r²SCAN predicts that the (100) surface of LaZnRhGe2 (I-4m2) (4.2 Å film) has a calculated energy gap of 0.00 eV.
GGA-PBEsol gives orthorhombic Ru6ZrHf5 (No. 65) a calculated energy gap of 0.00 eV.
r²SCAN predicts that the (100) surface of tetragonal Cu5Pd2Rh (No. 139) (film thickness 5.7 Å) has a calculated energy gap of 0.00 eV.
vdW-DF-cx gives a (110)-oriented slab of RhW (approximately 8 Å thick, {100} in cubic notation, with iridium replacing the outermost rhodium) a calculated energy gap of 0.00 eV.
HSE12 predicts that hexagonal Sn2V (No. 180) has a calculated energy gap of 0.00 eV.
HSE12 predicts that a sheet of HfZrSnS6 (R3) (1 layer) has a calculated energy gap of 1.89 eV.
HSE12s predicts that tetragonal Ru3Nb2Ca (No. 123) has a calculated energy gap of 0.00 eV.
HSE predicts that a two-dimensional crystal of monoclinic AlCoCl6 (No. 5) (thickness 1 layer) has a calculated energy gap of 3.65 eV.